We ran r2SCAN on ScCo2Si4 [#62] and found that its PDOS(EF) of scandium 3d orbitals per eV per atom of Sc is 0.34, its PDOS(EF) of cobalt 3d orbitals per eV per atom of Co is 0.29 and its PDOS(EF) of silicon 3p orbitals per eV per atom of Si is 0.14.
When Ca4MgAu5 [P4/mmm] is calculated with r2SCAN, the PDOS(EF) of calcium 3d orbitals per eV per atom of Ca is 0.63 and the PDOS(EF) of gold 5d orbitals per eV per atom of Au is 0.048.
When Y4Si3 [I-43d] is calculated with r2SCAN, the PDOS(EF) of yttrium 4d orbitals per eV per atom of Y is 0.10 and the PDOS(EF) of silicon 3p orbitals per eV per atom of Si is 0.007.
When NiCoSb2S2 [#4] is calculated with r2SCAN, the PDOS(EF) of nickel 3d orbitals per eV per atom of Ni is 0.20, the PDOS(EF) of cobalt 3d orbitals per eV per atom of Co is 0.29, the PDOS(EF) of antimony 5s orbitals per eV per atom of Sb is 0.038, the PDOS(EF) of antimony 5p orbitals per eV per atom of Sb is 0.092 and the PDOS(EF) of sulfur 3p orbitals per eV per atom of S is 0.12.
We ran r2SCAN on Zr2Ga [P63/mmc] and found that its PDOS(EF) of zirconium 4d orbitals per eV per atom of Zr is 1.22, its PDOS(EF) of gallium 4s orbitals per eV per atom of Ga is 0.026 and its PDOS(EF) of gallium 4p orbitals per eV per atom of Ga is 0.21.
We ran r2SCAN on AuSb2P [#25] and found that its PDOS(EF) of gold 5d orbitals per eV per atom of Au is 0.11, its PDOS(EF) of antimony 5s orbitals per eV per atom of Sb is 0.039, its PDOS(EF) of antimony 5p orbitals per eV per atom of Sb is 0.34 and its PDOS(EF) of phosphorus 3p orbitals per eV per atom of P is 0.14.
When CrV2Te6 [#12] is calculated with r2SCAN+rVV10, the PDOS(EF) of chromium 3d orbitals per eV per atom of Cr is 0.22, the PDOS(EF) of vanadium 3d orbitals per eV per atom of V is 0.70, the PDOS(EF) of tellurium 5s orbitals per eV per atom of Te is 0.007 and the PDOS(EF) of tellurium 5p orbitals per eV per atom of Te is 0.32.
We ran r2SCAN on Sr2Au3SnGe4 [#115] and found that its PDOS(EF) of strontium 4d orbitals per eV per atom of Sr is 0.23, its PDOS(EF) of gold 5d orbitals per eV per atom of Au is 0.11, its PDOS(EF) of tin 5s orbitals per eV per atom of Sn is 0.065, its PDOS(EF) of tin 5p orbitals per eV per atom of Sn is 0.20, its PDOS(EF) of germanium 4s orbitals per eV per atom of Ge is 0.042 and its PDOS(EF) of germanium 4p orbitals per eV per atom of Ge is 0.38.